Simulation summary

Q: What does PBEsol give for F substituting for O (2-fold site) in BaO8Cl2 (Fddd) (1 in 32)?
A: The net μ_spin per cell is 1 Bohr magnetons and the largest local magnetic moment (spin contribution) is 0.292 Bohr magnetons.

Task: estimate the PBEsol result for Ge_Bi (site 2 of 2) in triclinic bismuth orthotantalate (1 out of 4).
Answer: net μ_spin per cell 1 Bohr magnetons and largest local magnetic moment (spin contribution) 0.199 Bohr magnetons

Q: What does r2SCAN+D3(BJ)-ATM give for Ir substituting for Si in 2H-SiC (P63mc) (6.25% Ir)?
A: The net μ_spin per cell is 1 Bohr magnetons and the largest local magnetic moment (spin contribution) is 0.280 Bohr magnetons.

Task: estimate the PBEsol result for Ti_Mg in cubic magnesium dioxide (1 out of 16).
Answer: net μ_spin per cell 2 Bohr magnetons and largest local magnetic moment (spin contribution) 0.621 Bohr magnetons

Task: estimate the r2SCAN result for Bi_Ti in TiCr2NiO6 (R3, no. 146) (1 out of 4).
Answer: net μ_spin per cell 15 Bohr magnetons and largest local magnetic moment (spin contribution) 2.542 Bohr magnetons

Q: What does WC give for As_Se (site 2 of 4) in Zn5CdS2Se4 (P1, no. 1) (1 out of 8) (remark: doubtful)?
A: The net μ_spin per cell is 0.000 Bohr magnetons and the largest local magnetic moment (spin contribution) is 0.000 Bohr magnetons.

Task: estimate the r2SCAN0 result for Fe_Ga (site 3 of 5) in AlGa5As3Sb3 (Pm, no. 6) (1 out of 10) (remark: doubtful: a missing or small moment may come from starting with too little spin, or none).
Answer: net μ_spin per cell 3 Bohr magnetons and largest local magnetic moment (spin contribution) 3.268 Bohr magnetons

Task: estimate the PBEsol+D3(BJ) result for K_Sr in SrLiBO3 (P21/c, no. 14) (1 out of 4).
Answer: net μ_spin per cell 0.992 Bohr magnetons and largest local magnetic moment (spin contribution) 0.161 Bohr magnetons